{"compound": "LuCu₄", "space_group": "No. 87", "method": "GGA-PBEsol", "elastic stiffness constant C33 [GPa]": 118.7, "elastic stiffness constant C44 [GPa]": 49.73, "Poisson's ratio (Voigt–Reuss–Hill average)": 0.373, "longitudinal wave speed cL in a polycrystal [km s⁻¹]": 3.965, "shear sound speed (polycrystalline) [km s⁻¹]": 1.784, "elastic Debye temperature θD [K]": 248.9}
{"compound": "Cs₅AuO₂Te", "space_group": "No. 123", "method": "GGA-PBEsol", "elastic stiffness constant C33 [GPa]": 46.56, "elastic stiffness constant C44 [GPa]": 5.41, "median energy of optical excitations [eV]": 5.444, "Poisson's ratio (Voigt–Reuss–Hill average)": 0.322, "longitudinal wave speed cL in a polycrystal [km s⁻¹]": 2.512, "shear sound speed (polycrystalline) [km s⁻¹]": 1.288}
{"compound": "Ir₅Au", "space_group": "No. 123", "method": "r²SCAN", "elastic stiffness constant C33 [GPa]": 428.4, "elastic stiffness constant C44 [GPa]": 137.7, "Poisson's ratio (Voigt–Reuss–Hill average)": 0.297, "longitudinal wave speed cL in a polycrystal [km s⁻¹]": 4.844, "shear sound speed (polycrystalline) [km s⁻¹]": 2.601, "elastic Debye temperature θD [K]": 352.1}
{"compound": "SrI2", "space_group": "R-3m", "method": "BEEF-vdW", "elastic stiffness constant C33 [GPa]": 10.85, "elastic stiffness constant C44 [GPa]": 2.35, "Poisson's ratio (Voigt–Reuss–Hill average)": 0.296}
{"compound": "TaWZr₂S₈", "space_group": "No. 156", "method": "r2SCAN+D3(BJ)", "elastic stiffness constant C33 [GPa]": 47.09, "elastic stiffness constant C44 [GPa]": 7.64, "Poisson's ratio (Voigt–Reuss–Hill average)": 0.282}
{"compound": "Pt₃Cu₂", "space_group": "No. 166", "method": "GGA-PBEsol", "elastic stiffness constant C33 [GPa]": 355.5, "elastic stiffness constant C44 [GPa]": 58.58, "Poisson's ratio (Voigt–Reuss–Hill average)": 0.342, "longitudinal wave speed cL in a polycrystal [km s⁻¹]": 4.543, "shear sound speed (polycrystalline) [km s⁻¹]": 2.225, "elastic Debye temperature θD [K]": 310.6}
{"compound": "TaRu₂Al₅", "space_group": "No. 139", "system": "at 6 GPa", "method": "HSE06", "elastic stiffness constant C33 [GPa]": 249.7, "elastic stiffness constant C44 [GPa]": 109.2, "Poisson's ratio (Voigt–Reuss–Hill average)": 0.255, "longitudinal wave speed cL in a polycrystal [km s⁻¹]": 6.537, "shear sound speed (polycrystalline) [km s⁻¹]": 3.749, "elastic Debye temperature θD [K]": 511.0}
{"compound": "cadmium telluride (CdTe)", "space_group": "No. 181", "method": "r²SCAN", "elastic stiffness constant C33 [GPa]": 75.44, "elastic stiffness constant C44 [GPa]": 19.95, "Poisson's ratio (Voigt–Reuss–Hill average)": 0.322, "longitudinal wave speed cL in a polycrystal [km s⁻¹]": 3.325, "shear sound speed (polycrystalline) [km s⁻¹]": 1.704, "elastic Debye temperature θD [K]": 180.6, "measured": "CdTe (F-43m): Poisson's ratio = 0.4, Debye temperature = 164 K (from elastic constants); CdTe (zincblende, F-43m): longitudinal speed of sound = 3.4 km/s (300 K), transverse speed of sound = 1.7 km/s (300 K)"}